First-principles data

| crystal | system | method | remark | average absolute quadrupolar coupling constant C_Q of In-115, 3 sites bonded to 4 O and 1 H [MHz] | absolute value of C_Q(¹¹⁵In), averaged over the 5 sites with 5-fold oxygen coordination [MHz] |
|---|---|---|---|---|---|
| amorphous In-Ga-Zn oxide (In:Ga:Zn = 2:1:1) | metal with a share of the trapped electrons at an O vacancy holding one H (charge -1; with two electrons trapped on metals) | r2SCAN meta-GGA | such values missed their lab check, which had only other elements; a learned potential made the glass; most sites may ionize in a larger cell; some sites aren't minima in HSE06; some sites include a lasting rearrangement of the glass; most sites are probably less stable than at charge +1 | 232 | 229 |